Calculated properties

| formula | case | functional | remark | harmonic vibrational wavenumber ν̃ [cm-1] |
|---|---|---|---|---|
| alpha-cristobalite SiO₂ (101) surface carrying 4.9 × 10¹⁴ single silanols/cm² | band of the O-H stretch of hydrogen-bonded OH bonded to Si (the lower in wavenumber of 2 such; one mode per cell) at the reacting site before the step In-O-H* + HfCl4 → In-O-HfCl3* + HCl (earlier: InMe3 binds at O-H and loses Me as CH4, then H2O replaces the grafted group's Me with OH, releasing CH4 (twice)), 1.6 nm² surface cell | PBEsol | such values missed their lab check in r2SCAN+rVV10 | 3089 |